formula	symmetry	system	method	remark	result	measured
Cu2InSn	P4/mmm	-	DFT (r2SCAN)	-	E_f 0.23 eV per atom	-
B1 YN	-	-	r2SCAN+rVV10	-	net magnetization 0.00 Bohr magnetons per atom	-
Al8OsW11O48	P1	-	DFT (r2SCAN)	-	mass density 5.12 g/cm3; formation energy with respect to competing phases 30 meV per atom; atomisation energy per atom 6.34 eV per atom	-
MgSn2O3	Pnma	-	the study of doping limits (r2SCAN, against HSE06's band edges)	-	depth of the n-type pinning level below the bottom of the conduction band 0.42 eV; p-type dopability limit above the valence band edge -0.11 eV; minimum of the electron and hole doping limits -0.11 eV	-
CdS	C2/m	-	r2SCAN+rVV10	-	E_f -0.70 eV per atom	CdS (P63mc): formation enthalpy = -161.9 kJ/mol, or -0.839 eV/atom (single crystal, 298 K)
Lu5Pd2Au	P4/ncc	-	DFT (r2SCAN)	-	modulus of elasticity in shear 18 GPa; Young's modulus of elasticity 51 GPa	-
FeB-type LaSi	Pnma	-	r2SCAN+rVV10	-	mass density 5.41 g/cm3; formation energy with respect to competing phases 5 meV per atom; atomisation energy per atom 5.34 eV per atom; DOS(EF) 0.69 per eV per atom	density = 5.43 g/cm³ (X-ray)
Hf2TeO6	P21	-	DFT (r2SCAN)	-	V/N 13.2 A^3/atom	-
pyrite PtN2	-	-	r2SCAN+rVV10	-	V/N 9.3 A^3/atom	-
Ni3MoO6	R3	-	r2SCAN+U	-	net magnetization 0.00 Bohr magnetons per atom	-
Ti21WMo6N30	P-31m	-	DFT (r2SCAN)	-	E_f -1.52 eV per atom	-
Er2TeSe2	Immm	-	hybrid DFT (HSE06)	4f levels left out	calculated band gap 2.04 eV	-
RbCa2La2BiFe2TiO12	P-1	-	DFT (r2SCAN)	-	fractional area of the dominant set of symmetry-equivalent faces on the Wulff polyhedron 82 %; equilibrium crystal shape (ECS) flatness 8.41; crystal elongation from the Wulff construction 1.14	-
Zr3As3Te	I-43m	(100) surface	RPBE	-	ΔE_ads(CO) at the RPBE level -0.59 eV	-
CdCl2	R-3m	-	r2SCAN0	-	net magnetization 0.00 Bohr magnetons per atom	-
LaZn3N3	P63/mmc	neutral N vacancy	DFT (r2SCAN)	-	net magnetic moment of the vacancy supercell relative to the pristine supercell 0.00 Bohr magnetons	-